Computed values

Task: estimate the r²SCAN+rVV10 result for the reaction Al* + 3 F* + 2 Hacac(g) → Al vacancy + AlF(acac)2(g) + 2 HF(g) at a top Al atom (originally bonded to 5 F) on α-AlF3(01-12), 5c site (1.92 nm^2 surface supercell) (remark: this method missed its lab check on which materials etch).
Answer: ΔE_rxn per atom removed (overall reaction) 4.58 eV

Q: What does r²SCAN+rVV10 give for the reaction O-H* + Hf(NMe2)4 → O-Hf(NMe2)3* + HNMe2 (Hf(NMe2)4 = tetrakis(dimethylamido)hafnium) at a full inhibitor layer of acetic acid (bound by AcOH + OH* → C2H3O2* + H2O; 5.4 per nm²) on amorphous Al2O3 film surface with an areal OH density of 7.2/nm² (simulation cell cross-section 1.11 nm²) (remark: one patch of a glass that a learned potential made; the reference layer relaxed to a lower form; the slab has a lower form)?
A: The r‡(H–N) for the reacting atoms is 1.26 angstrom, the r‡(Hf–O) for the reacting atoms is 3.62 angstrom, the r‡(O–H) for the reacting atoms is 1.29 angstrom and the r‡(Hf–N) for the reacting atoms is 2.25 angstrom.